Calculated properties

When monoclinic CoSc2Si2 (C2/m, no. 12) is calculated with DFT-r2SCAN, the density ρ is 4.24 g/cc, the signed distance to the hull of all other phases (positive above) is 2 meV per atom, the crystal binding energy relative to isolated atoms is 5.24 eV per atom and the electronic DOS g(EF) is 0.45 per eV per atom.
We ran DFT-r2SCAN on Cs2Bi2O5 (Imma) and found that its density ρ is 7.42 g/cc, its signed distance to the hull of all other phases (positive above) is 86 meV per atom, its crystal binding energy relative to isolated atoms is 3.49 eV per atom and its electronic DOS g(EF) is 0.10 per eV per atom.
When orthorhombic Pr2SiN3 (Cmce, no. 64) is calculated with DFT-r2SCAN, the density ρ is 6.68 g/cc, the signed distance to the hull of all other phases (positive above) is 29 meV per atom and the electronic DOS g(EF) is 0.26 per eV per atom.
We ran r2SCAN+rVV10 on tetragonal Cu2SrGeS4 (I-42m, no. 121) and found that its density ρ is 4.31 g/cc, its signed distance to the hull of all other phases (positive above) is 45 meV per atom and its crystal binding energy relative to isolated atoms is 4.23 eV per atom. Experimentally, Cu2SrGeS4 (trigonal) has a density of 4.12 g/cm³ (calculated from X-ray cell).
When monoclinic Rh2Sr2Si (C2/c, no. 15) is calculated with DFT-r2SCAN, the density ρ is 6.00 g/cc, the signed distance to the hull of all other phases (positive above) is 11 meV per atom, the crystal binding energy relative to isolated atoms is 4.46 eV per atom and the electronic DOS g(EF) is 0.53 per eV per atom.
When rhombohedral InBi3Te4 (R-3m, no. 166) is calculated with vdW-DF3-opt2, the density ρ is 7.75 g/cc, the signed distance to the hull of all other phases (positive above) is 18 meV per atom and the electronic DOS g(EF) is 0.61 per eV per atom.
We ran r2SCANh on SrZn7Si8Sb4As12 (P1) (no spin) and found that its density ρ is 4.79 g/cc.
We ran r2SCAN+rVV10 on orthorhombic Bi2RhSr (Cmcm, no. 63) and found that its density ρ is 8.91 g/cc, its signed distance to the hull of all other phases (positive above) is 47 meV per atom, its crystal binding energy relative to isolated atoms is 3.75 eV per atom and its electronic DOS g(EF) is 0.39 per eV per atom.
When monoclinic Ba24Cr7O48S (Cm, no. 8) is calculated with DFT-r2SCAN, the density ρ is 4.59 g/cc, the signed distance to the hull of all other phases (positive above) is 21 meV per atom and the crystal binding energy relative to isolated atoms is 5.28 eV per atom.
When hexagonal AlIrU (P-62m, no. 189) is calculated with DFT-r2SCAN, the density ρ is 13.33 g/cc, the signed distance to the hull of all other phases (positive above) is -76 meV per atom, the crystal binding energy relative to isolated atoms is 6.20 eV per atom and the electronic DOS g(EF) is 0.76 per eV per atom.
We ran DFT-r2SCAN on cubic Ga3OsBa (Pm-3m, no. 221) and found that its density ρ is 7.82 g/cc, its signed distance to the hull of all other phases (positive above) is -42 meV per atom, its crystal binding energy relative to isolated atoms is 4.20 eV per atom and its electronic DOS g(EF) is 0.37 per eV per atom.
We ran DFT-r2SCAN on La3Mg4Sn4 (Immm) and found that its density ρ is 5.38 g/cc, its signed distance to the hull of all other phases (positive above) is 37 meV per atom, its crystal binding energy relative to isolated atoms is 3.51 eV per atom and its electronic DOS g(EF) is 0.40 per eV per atom.
We ran DFT-r2SCAN on MnIr2 (Cmmm) (no spin) and found that its density ρ is 18.64 g/cc, its crystal binding energy relative to isolated atoms is 5.76 eV per atom and its electronic DOS g(EF) is 1.044 per eV per atom.
We ran DFT-r2SCAN on hexagonal Ba3Ti3O12B2 (P-62m, no. 189) and found that its density ρ is 5.00 g/cc, its signed distance to the hull of all other phases (positive above) is 15 meV per atom and its crystal binding energy relative to isolated atoms is 6.53 eV per atom.
We ran r2SCAN+U+rVV10 on monoclinic Ni5Te4O12Cl2 (C2/c, no. 15) and found that its density ρ is 5.28 g/cc and its signed distance to the hull of all other phases (positive above) is 11 meV per atom.
When monoclinic Ga2Ag2Te3Se (C2, no. 5) is calculated with r2SCAN+rVV10, the density ρ is 5.92 g/cc, the signed distance to the hull of all other phases (positive above) is 9 meV per atom and the crystal binding energy relative to isolated atoms is 3.17 eV per atom.